Computed values

CdMn2I6 in C2/m
functional: r²SCAN+U+rVV10 shifted to the HSE06 gap
refractive index at 589 nm for light polarized along b: 2.13
real part of the refractive index at 589 nm with the electric field 27° off the a axis: 2.17
principal refractive index at 589 nm (axis inclined 35° to c): 2.19

monoclinic germanium phosphide
functional: r²SCAN+rVV10
density of states effective mass of holes: 0.91 m0
300 K effective density of valence-band states NV: 2.2e+19 cm^-3
VB1–VB2 splitting: 0.40 eV

NbTe3 in Cmcm
functional: r²SCAN+rVV10
Fermi-level DOS projected onto Nb 4d orbitals (per eV per Nb atom): 0.64
Fermi-level DOS projected onto Te 5s orbitals (per eV per Te atom): 0.015
Fermi-level DOS projected onto Te 5p orbitals (per eV per Te atom): 0.22

LiAgNpCl6 in P-31c
functional: r²SCAN+rVV10
electron eff. mass (ab plane): 49 m0